First-principles data

According to PBEsol, GB diffusion of H in fcc Rh, Σ9 (221)[1-10] symmetric tilt boundary (remark: the same calculation in r2SCAN missed its lab check) has an energy of the segregated solute minus that at its most stable site in bulk Rh of -0.34 eV.